formula & symmetry & theory & shear modulus [GPa] & Young modulus [GPa] & Poisson ratio (ν) & crystallographic density D$_{x}$ [g/cm³] & bulk modulus (K) [GPa] & universal anisotropy factor A$_{U}$ \\
\hline
F$_{6}$PtSr & #166 & r²SCAN & 24.6 & 65.6 & 0.33 & 6.19 & 64.7 & 1.2 \\
CuNi$_{2}$O$_{8}$P$_{2}$ & #2 & r2SCAN+U & 49.3 & 128 & 0.30 & 4.33 & 102 & 0.79 \\